First-principles data

Crystal & System & Functional & Remark & ΔE$_{HOMO}$ relative to the polar Pca2_1 film, aligned at the anions [eV] & E$_{CBM}$ − E$_{CBM}$(polar Pca21 film), aligned at the anions [eV] \\
\hline
polar orthorhombic (Pca21) HfO2 with N on 3.12% of the anion sites and compensating vacancies on 1.56% of the O sites & clamped to the polar phase's (001) plane at 0% biaxial strain, in its own lowest orientation, Hf32O61N2 cell & HSE06 on r2SCAN+rVV10 geometries & not checked against measurements & 0.00 & 0.00 \\